First-principles data

Calculations on NaTiO2 (C2/m, No. 12) with r2SCAN+U yield an electron mass (along a) of 1.7 m_e, an electron mass (along b) of 3.5 m_e and an electron mass (normal to the ab plane) of 11 m_e.

Calculations on KH3F4 (R-3c, No. 167) with r²SCAN yield an electron mass (in the ab plane) of 0.59 m_e and an electron mass (along c) of 0.61 m_e.

Calculations on CuAlI2Cl2 (C2, No. 5) with r2SCAN+rVV10 yield an electron mass (at 5° from the normal to the ab plane) of 0.32 m_e, an electron mass (along b) of 0.41 m_e and an electron mass (at 5° from a) of 0.53 m_e.

Calculations on Li5NI2 (Immm, No. 71) with r²SCAN yield an electron mass (along c) of 0.43 m_e, an electron mass (along a) of 0.44 m_e and an electron mass (along b) of 0.45 m_e.

With r2SCAN+rVV10, we obtain for CsK2Au3Bi2 (R-3m, No. 166) an electron mass (in the ab plane) of 0.16 m_e and an electron mass (along c) of 0.66 m_e.

With r2SCAN+U, we obtain for Cu(VO)2(PO4)2 (P21/c, No. 14) an electron mass (along b) of 6.1 m_e and an electron mass (at 15° from [101]) of 22 m_e.

With r2SCAN+rVV10, we obtain for RbAs2Cl8 (C2/m, No. 12) an electron mass (at 18° from [101]) of 4.2 m_e, an electron mass (along b) of 23 m_e and an electron mass (at 6° from [10−1]) of 49 m_e.

With r2SCAN+U, we obtain for Bi2FeInO6 (R3) an electron mass (in the ab plane) of 19 m_e and an electron mass (along c) of 11 m_e.

With r2SCAN+U, we obtain for CoSb(PO4)2 (P-1) an electron mass (at 23° from the normal to the bc plane) of 1.2 m_e, an electron mass (at 12° from [110]) of 1.5 m_e and an electron mass (at 12° from c) of 6.4 m_e.

Calculations on C17H19IN2O (P-1, No. 2) with r2SCAN+rVV10 yield an electron mass (at 22° from [1−1−1]) of 1.4 m_e, an electron mass (at 16° from [11−1]) of 3.2 m_e and an electron mass (at 13° from [1−11]) of 16 m_e.

Calculations on Cs2NaGa3F12 (R-3m, No. 166) with r²SCAN yield an electron mass (in the ab plane) of 0.52 m_e and an electron mass (along c) of 0.59 m_e.

Calculations on KLiScBr5 (C2/c, No. 15) with r2SCAN+rVV10 yield an electron mass (at 3° from c) of 1.2 m_e, an electron mass (at 3° from the normal to the bc plane) of 8.3 m_e and an electron mass (along b) of 32 m_e.

Calculations on CaCuN (P42/mmc, No. 131) with r²SCAN yield an electron mass (in the ab plane) of 0.24 m_e and an electron mass (along c) of 0.50 m_e.

With r²SCAN, we obtain for LiGaSnO4 (Imma, No. 74) an electron mass (along a) of 0.33 m_e, an electron mass (along c) of 0.35 m_e and an electron mass (along b) of 0.37 m_e.

Calculations on PbMnBr6 (P-31m, No. 162) with r2SCAN+U+rVV10 yield an electron mass (in the ab plane) of 4.5 m_e and an electron mass (along c) of 8.5 m_e.

With r2SCAN+rVV10, we obtain for Ba3Al2Bi4 (C2/c, No. 15) an electron mass (along c) of 0.28 m_e, an electron mass (along b) of 0.35 m_e and an electron mass (normal to the bc plane) of 2.5 m_e.